Simulation summary

Calculations on a neutral missing Si atom (v$_{Si}$) (site 7 of 10) in SnSi$_{10}$C [Pm, #6] (cell size N$_{atoms}$ = 48) with SCAN+rVV10 (remark: doubtful: the moment doesn't fit the electron count, so bands are partly filled on this k-mesh) yield a net magnetic moment of the simulation cell (spin only) of 0.521 Bohr magnetons and a largest on-site spin moment of 0.224 Bohr magnetons.